First-principles data

- interstitial O in loosely packed, low-density amorphous InGaZnO₄ (4.75 g/cm³), mean over sites: HSE06 (relaxed in HSE06) (remark: a learned potential made the glass; not checked against measurements, and a related check on crystals missed) effective correlation energy U -0.65 eV